First-principles data

Q: What does DFT-HSE06 give for MnPtBr6 [R-3] (remark: not the ground state; doubtful)?
A: The directional harmonic mean hole mass ⟨1/mh*⟩⁻¹ is 1.571 mₑ.

Task: estimate the DFT-r2SCAN result for RhPdCaGe2 [I-4m2].
Answer: volume 18.2 Å³/atom

Task: estimate the rMS-RPBEl result for BeMgSi2As4 [I-4].
Answer: volume 21.7 Å³/atom

Task: estimate the PET-OMat-S (machine-learned potential) result for NiCu2Sn2 [P-6m2].
Answer: volume 16.7 Å³/atom

Task: estimate the optB86b-vdW result for Sc4CO [P2/m] (remark: doubtful: it includes the strain energy of another functional's geometry).
Answer: formation energy from the elements -1.34 eV atom⁻¹

Q: What does AM05 give for La2CP3 [Imm2]?
A: The density of states N(E) averaged over approximately EF ± 0.2 eV is 0.311 states/eV per atom.

Q: What does PET-MAD-S 1.6 (machine-learned potential) give for Ti2Si3C5 [P3m1]?
A: The formation energy from the elements is -0.29 eV atom⁻¹.

Q: What does HSE03 give for Cu4Ni [I4/m] (biaxially strained by -2.4% in the (001) plane)?
A: The volume is 11.4 Å³/atom.

Task: estimate the DFT-HSE06 result for Sr5CaAg4Li2 [C2/m].
Answer: density of states N(E) averaged over approximately EF ± 0.4 eV 0.676 states/eV per atom

Task: estimate the DFT-PBEsol result for Li2NaCsSe2 [P4mm].
Answer: theoretical density 3.511 g cm⁻³, nearest-neighbor distance averaged over all atoms 2.789 Å, lattice parameter along the a axis 4.325 Å, cell parameter along the c axis 8.287 Å and average distance from the Na site to its 9 nearest neighbors 3.059 Å

Task: estimate the HSE06+D3 result for gamma-InSe [R3m] (+4.5% shear strain between [1-100] and [0001]).
Answer: computed Eg^dir 1.192 eV, energy relative to the unstrained structure 1.228 meV atom⁻¹ and shear stress component 0.311 GPa
In the lab, unstrained InSe (rhombohedral, R3m) shows a smallest direct gap of 1.35 eV.

Q: What does WC give for In4BSb5 [R3m]?
A: The density of states N(E) averaged over approximately EF ± 0.2 eV is 0.091 states/eV per atom.

Task: estimate the DFT-r2SCAN result for ZnCuY2As2O2 [P-4m2] (biaxially strained by +2.4% in the (110) plane).
Answer: density of states N(E) averaged over approximately EF ± 0.2 eV 0.172 states/eV per atom, energy relative to the unstrained structure 9.020 meV atom⁻¹ and half-trace of the in-plane stress tensor (compression negative) 3.438 GPa

Task: estimate the rVV10 result for Nb4Si3GeSe4 [I-42m].
Answer: volume 19.3 Å³/atom

Task: estimate the PET-OMAD-S (machine-learned potential) result for Ga3In2As2Sb3 [R3m].
Answer: formation energy from the elements -0.13 eV atom⁻¹

Q: What does DFT (LDA) give for RaMg2S2O [Immm] (remark: doubtful)?
A: The electron band mass is 0.26 mₑ.